crystal & symmetry & case & method & mean lattice thermal conductivity in r2SCAN at 300 K [W/(m K)] & lattice thermal conductivity in its worst direction at 300 K by the Boltzmann equation in r2SCAN [W/(m K)] & ratio of the best direction's lattice thermal conductivity to the worst's at 300 K by the Boltzmann equation in r2SCAN & mean width of the phonons, as a share of their frequency, at 300 K by the Boltzmann equation in r2SCAN [%] & share of the lattice thermal conductivity that is tunnelling between modes at 300 K by the Boltzmann equation in r2SCAN [%] \\
\hline
orthorhombic aluminum antimonate & Cmmm & temperature: 300 & Boltzmann equation in r2SCAN & 44.2 & 28.42 & 2.04 & 0.76 & 0.60 \\